## TaMo3Si8 (P4/mmm)
r2SCAN results
G-modulus: 172 GPa
elastic modulus: 405 GPa

## TbEr₃Br₆ (P2/m)
r2SCAN+rVV10 results
density ρ: 6.24 g cm⁻³
energy above the convex hull of competing phases: 27 meV atom⁻¹